First-principles data

compound, system, theory, remark, "log10 of the uptake rate ratio, surface-oxidized Ru versus SiO2, 150 °C"
"disordered RuO2 on Ru(0001) with 3.8 OH nm⁻², a model of ruthenium's native oxide, versus a-SiO2 with 4.1 OH nm⁻²", "initial uptake of dicarbonyl(cyclopentadienyl)(ethyl)ruthenium with no inhibitor, P_prec = 10 Pa", transition-state theory on optB88-vdW//r2SCAN+rVV10 (no better than guessing on published processes), "r2SCAN+rVV10 missed its lab check on sticking probabilities; first steps on ideal surfaces, not a film's selectivity; one patch of a glass that a learned potential made; the slab has a lower form; this approach missed its lab check on selectivity; uptake on SiO2 is rough", 2.7